Calculated properties

Crystal  Space group  System  Functional  Remark  Result
HfZrO4 (hafnium zirconate)  Pc  La_Zr-La_Zr associate, spin-1/2 center of approximate C1 symmetry in the -1 charge state, polar o-phase, Hf and Zr ordered on alternate (001) planes  PBEsol on HSE06 geometries  this charge is never the stable one  summed spin population Σρ(Hf) 0.00 electrons; summed spin population Σρ(La) 0.04 electrons; summed spin population Σρ(O) 0.97 electrons; summed spin population Σρ(Zr) -0.01 electrons
wurtzite aluminium nitride  P6_3mc  Sc_Al-C_N associate, lowest-energy configuration for each charge state  DFT-HSE06  not checked against measurements  lowest of the three principal elastic dipole components, charge +3, Fermi level pinned to the VBM (positive = lattice dilation) 10.2 eV; intermediate principal double-force moment of the defect (elastic dipole, positive = expansive), charge +3, Fermi level at the top of the valence band 11.6 eV; P_1 in the +3 charge state for E_F = E_v (elastic dipole principal values ordered P_1 ≥ P_2 ≥ P_3, positive for dilatation of the crystal) 35.6 eV
reaction Ru(CH2CHCHCH2)(PhEt)* + O* → Ru(CH2CHCHCH2)* + cyclo[C(CH2CH3)(O)CHCHCHCHCH]* on Ru(0001) precovered with 7.5 O per nm²  -  1.59 nm² cell, PhEt: ethylbenzene  r²SCAN+rVV10//rev-vdW-DF2  the same calculation in rev-vdW-DF2 missed its lab check on clean surfaces' barriers; an adsorbate's ring lies on the surface, and has nearly left its metal; an adsorbed state may be short-lived; the barrier may be far too high, as the path may not begin at the reactant's lowest pose; the barrier may be too low, as DFT didn't follow the whole path; DFT didn't follow the whole path  barrier height from the separately adsorbed reactants 1.48 eV
near-interfacial V_O defect with one H atom added, a-La2O3 on a-SiO2  -  d_int = 2.4 Å (in a-La2O3, from interface #1)  DFT-r2SCAN  one site in one model; a lower structure may be missing; the passivant doesn't stay bonded at the defect; an unsure charge correction; its depth differs with its charge; not checked against measurements  ΔE of the passivation reaction with H2 molecules as reference, E_F = midgap of a-La2O3 (ΔE < 0 exothermic) -0.93 eV
4H-SiC (11-20), clean  -  O atom (in OH; bonded to H, and to Si of the surface) of reacted H2O (split into OH (on Si) and H (on C)), adsorbed at a surface density of 0.93 × 10¹⁴ per cm²  PBEsol ΔSCF on r²SCAN+rVV10 geometries  other products may be lower  binding energy E_b of the oxygen 1s level with respect to the vacuum level of the surface without adsorbates (calibrated to one measured line) 536.58 eV
amorphous SiO2 surface model (OH coverage = 4.1 nm⁻²)  -  band of the antisymmetric C-H stretch of CH3 bonded to O (the lower in wavenumber of 2 such; one mode per cell) at the reacting site after the step O-H* + O-Hf(OMe)3* → (O)2Hf(OMe)2* + MeOH (earlier: Hf(OMe)4 monomer binds at O-H and loses OMe as MeOH), 1.5 nm² surface cell  rev-vdW-DF2  such values missed their lab check in r2SCAN+rVV10; one small patch, and a learned potential made the glass; the product may have lower forms  harmonic vibrational wavenumber ν̃ 2916 1/cm
Ba,Ta-codoped polar orthorhombic HfO2 (Pca2₁) with 6.25% Ba and 12.5% Ta on the cation sites  -  mechanically free, single SQS configuration Hf26Ta4Ba2O64, uniform polarization flip, spacer layers turn polar and polar layers turn into spacers  DFT-r2SCAN  the same calculation in r2SCAN+rVV10 missed its lab check; real films switch at far lower fields  intrinsic coercive field from the maximum slope of the switching path, forward 6.9 MV/cm; intrinsic coercive field for backward switching, from the steepest slope of the energy path 11.0 MV/cm
aqueous cleavage of the Si-H bond in SiH(NH2)2-H (cluster model of H-rich nitride or polysilazane) by HF2⁻  -  microsolvated by 3 extra waters, 1 mol/L etchant, associative route  DLPNO-CCSD(T)/CBS//B3LYP-D4 plus ωB97M-V/SMD solvation  this method missed its lab check  free energy of the pre-reaction complex with respect to the isolated reactants at 25 °C 33.2 kJ mol⁻¹; relative Gibbs energy of TS1 (Si-F formation, 25 °C, separated reactants taken as zero) 37.6 kJ mol⁻¹; free-energy difference at 25 °C (first intermediate, an adduct, minus separated reactants) -22.8 kJ mol⁻¹; Gibbs free energy of TS2 (Si–O bond formation and 2 H transfers) relative to the separated reactants at 25 °C 47.3 kJ mol⁻¹; ΔG of the second intermediate vs. separated reactants (adduct, 25 °C) -43.6 kJ mol⁻¹; G_rel of the 3rd TS (Si-H bond-breaking step, T = 25 °C, zero at isolated reactants) 54.2 kJ mol⁻¹
P on Ru's site in amorphous Ru80P20  -  mean over sites  PBEsol on r²SCAN geometries  not checked against measurements; a learned potential made the glass; some hops differ from the host atom's; sites were chosen for an easy hop of the host's atom  solute–vacancy binding energy for an adjacent Ru vacancy (positive = attraction) 0.15 eV
the gas-phase protolysis Al(CH3O)(CH3)2 + CH3OH → Al(CH3O)2(CH3) + CH4  -  -  transition-state theory with Eckart tunneling on ωB97M-V//ωB97X-D3(BJ)  this method missed its lab check on rates; overstated, as the saddle lies below the reactants  log10 of the reaction efficiency k/k_coll at 100 °C in the high-pressure limit -3.7; log10 of the reaction efficiency k/k_coll at 200 °C in the high-pressure limit -4.1; log10 of the reaction efficiency k/k_coll at 300 °C in the high-pressure limit -4.3; log10 of the reaction efficiency k/k_coll at 400 °C in the high-pressure limit -4.4
clean (-111)-oriented monoclinic HfO2 surface  -  Al atom (bonded to 3 C, and to O of the surface) of intact adsorbed AlMe3, adsorbed at a surface density of 0.76 × 10¹⁴ per cm²  PBEsol ΔSCF on r²SCAN+rVV10 geometries  its lab check passed, but had no case like this; its calibration, in a metal, may not carry over  binding energy E_b of the aluminum 2p3/2 level with respect to the vacuum level of the surface without adsorbates (calibrated to one measured line) 77.43 eV
OH-covered a-Ta2O5 with 4.7 OH nm⁻²  -  reaction O-Zr(NEtMe)3* + H2O → O-Zr(NEtMe)2(OH)* + HNEtMe (co-reactant's ligand exchange; following O-H* + Zr(NEtMe)4 → O-Zr(NEtMe)3* + HNEtMe; the grafted Zr is bonded to one O and one OH of the surface), 1.27 nm² supercell  HSE06-D3(BJ)//r²SCAN+rVV10  not checked against measurements; one patch of a glass that a learned potential made; other bonds change too  E(separated products) − E(separated reactants) -0.21 eV; pre-desorption reaction energy, from separated reactants to adsorbed products -1.19 eV; desorption energy of the volatile product 0.99 eV